Calculated properties

At the r2SCAN+rVV10 level, MgCd2PI3 (No. 6) shows an average volume per atom of 35 Å3/atom.
According to r²SCAN, Ti6Ge2N9 (R-3m) has a cohesive energy per atom of 6.05 eV/atom and a total DOS at the Fermi energy of 0.268 per eV per atom.
At the r²SCAN level, CaCoN (P42/mmc) shows a net spin moment of 0.0 μB/atom.
At the HSE06, on the structure from r2SCAN+U level, Ni2Ge3O8 (No. 12) shows a high-frequency dielectric constant of 3.77.
According to r²SCAN, NaVO3 (No. 161) has an enthalpy of formation of -2.4 eV/atom. Experiment gives NaVO3 (monoclinic, C2/c) a formation enthalpy of -1147 kJ/mol (298 K).
According to r²SCAN, Pd5CuHg3 (No. 107) has an enthalpy of formation of -0.1 eV/atom.
According to r²SCAN, La4Os6O19 (No. 197) has a ρ of 8.97 g/cm^3, an energy above the convex hull of competing phases of -27 meV atom⁻¹, a cohesive energy per atom of 6.18 eV/atom and a total DOS at the Fermi energy of 0.03 per eV per atom.
At the r2SCAN+rVV10 level, the (001) surface plane of K2NaAgAl4S8 (No. 19) shows a surface energy per unit area of 0.6 J/m².
At the r²SCAN level, Ba3CaMg5Bi6 (Cm) shows an enthalpy of formation of -0.8 eV/atom.
At the PBEsol level, TaNiB2 (No. 62) shows an elastic shear modulus of 188 GPa and a modulus of elasticity of 466 GPa.
At the r²SCAN level, MgTi3N4 (Pm-3m) shows a smallest principal plasma frequency ħω_p of 5.62 eV, a principal plasma energy ratio ħω_p,mid/ħω_p,max of 1, a fraction of incident solar radiation absorbed by a flat surface of 48 %, a visible light transmission (VLT) at 200 nm film thickness of 4 %, a plasmonic figure of merit −ε′/ε″ at 555 nm of 0.00 and an optical reflectivity at a wavelength of 555 nm of 19 %.
At the r2SCAN+rVV10 level, NaAl2GeAs (No. 156) shows an average volume per atom of 22 Å3/atom.
At the r2SCAN+rVV10 level, CdSb2 (Pna21) shows a r2SCAN Boltzmann-transport lattice thermal conductivity κl along the best-conducting direction at 300 K of 3.19 W m⁻¹ K⁻¹.
According to r²SCAN, PbLaSn2SiP3S12 (P1) has a bulk modulus B0 of 26 GPa.
According to r²SCAN, MnSc2N2 (No. 139) has a ρ of 4.66 g/cm^3, a cohesive energy per atom of 5.80 eV/atom and a total DOS at the Fermi energy of 0.258 per eV per atom.
At the HSE06 level, CuFeSe2 (P-4m2) shows a calculated Eg^dir of 1.46 eV.